First-principles data

| Compound | System | Theory | Remark | Et − Ev (0/-1), a-HfO₂ [eV] |
|---|---|---|---|---|
| near-interfacial V_O defect with one F atom added, a-HfO₂ on a-SiO₂ | 0.3 Å deep in a-HfO₂, measured from interface 1 | HISS | one site in one model; a metastable level in HSE06; the same calculation in HSE06 missed its lab check | 3.04 |